CH3F on hydroxylated monoclinic HfO2(-111) with 2.3 terminal and 2.3 bridging OH per nm², molecular adsorbate, areal density 0.76 nm⁻² by r2SCAN+rVV10 (remark: not checked against measurements) -> adsorption energy (negative if bound) -0.81 eV
CH3NC(CH3)NCH2(ads) on Ru(10-11) by RPBE//rev-vdW-DF2 (remark: the same calculation in rev-vdW-DF2 missed its lab check) -> adsorption energy E_ads (negative = bound) -2.09 eV, formation energy referenced to gas-phase CH4, NH3 and H2 4.69 eV
PF5 on the hydroxylated (0001) face of alpha-phase Al2O3 bearing 15.3 bridging OH nm⁻², molecular adsorbate, areal density 0.73 nm⁻² by rev-vdW-DF2//r2SCAN+rVV10 (remark: not checked against measurements; at best metastable, as a reacted form is lower in r2SCAN+rVV10; a bond of the surface opens) -> adsorption energy (negative if bound) -1.08 eV
Pt(MeCp)Me3 adsorbed on TiN(111), with a full layer of O in the places of the next N, and H on one O in three, molecular adsorbate, areal density 1.08 nm⁻² by vdW-DF2 (remark: not checked against measurements; an idealized termination) -> adsorption energy (negative if bound) -0.76 eV
trifluoroacetylacetone (enol) adsorbed on Si(100)-(2×1), with one OH and one H on each dimer, and every OH on the same side of the row, molecular adsorbate, areal density 0.85 nm⁻² by rev-vdW-DF2//r2SCAN+rVV10 (remark: not checked against measurements; at best metastable, as a reacted form is lower in r2SCAN+rVV10) -> adsorption energy (negative if bound) -0.61 eV
H2O on the (101) surface of α-cristobalite SiO2 carrying 4.9 Si–H groups per nm², molecular adsorbate, areal density 0.61 nm⁻² by RPA@PBEsol//r2SCAN+rVV10 (remark: not checked against measurements) -> adsorption energy (negative if bound) -0.17 eV
Al(CH3)F2 adsorbed on Mo(321) by rev-vdW-DF2 (remark: this method missed its lab check) -> adsorption energy E_ads (negative = bound) -2.40 eV, E_form using solid Al and CH4, HF and H2 gases as references -4.45 eV
Al(111) with adsorbed SiCl4 and no other surface species or termination layer, molecular adsorbate, areal density 0.91 nm⁻² by r2SCAN+rVV10 (remark: this method missed its lab check; at best metastable, as a reacted form is lower in r2SCAN+rVV10) -> adsorption energy (negative if bound) -0.36 eV
Zr(NMe2)4 adsorbed on bare RuAl(110), molecular adsorbate, areal density 1.00 nm⁻² by r2SCAN+rVV10 (remark: this method missed its lab check) -> adsorption energy (negative if bound) -3.46 eV
TaF4(ads) on nitrogen-terminated ε-TaN(10-11) by rev-vdW-DF2 (remark: this method missed its lab check) -> adsorption energy E_ads (negative = bound) -4.44 eV, formation energy relative to Ta(s), HF(g) and H2(g) -7.32 eV
clean GaN(10-10) with adsorbed Cl2, molecular adsorbate, areal density 1.01 nm⁻² by r2SCAN+rVV10 (remark: not checked against measurements; at best metastable, as a reacted form is lower in r2SCAN+rVV10) -> adsorption energy (negative if bound) -0.91 eV
CH3CH2CH3 on Si-terminated Mo3Si(110) by RPBE//rev-vdW-DF2 (remark: the same calculation in rev-vdW-DF2 missed its lab check) -> adsorption energy E_ads (negative = bound) 0.20 eV, formation energy referenced to gas-phase CH4 and H2 1.81 eV